Computed values

DFT (PBEsol) run on orthorhombic Hf2TiPt2NiAl3 [Amm2] (remark: doubtful: the cell and its end members may not have kept one structure) finished: energy of mixing from Hf3Pt2NiAl3 and Ti3Pt2NiAl3 in the P-62m structure = 11.05 meV/atom